First-principles data

r2SCAN meta-GGA gives the (001) surface of RbTlTi2O5 [C2/m] an E_vac − E_VBM of 5.69 eV.
r2SCAN meta-GGA gives AlZn11Pt4 [P4/mmm] a mass per unit volume of 11.35 g cm⁻³, a signed distance to the hull of all other phases (positive above) of 16 meV atom⁻¹, a cohesive energy per atom of 3.13 eV/atom and a density of states at the Fermi energy of 0.19 per eV per atom.
HSE06+D3 gives Mg5TeSe3S [R3m] a ΔE_f of -1.41 eV/atom.
HSE06 hybrid DFT predicts that AlCuSeS [I2_12_12_1] has a volume of 20.2 Å3/atom.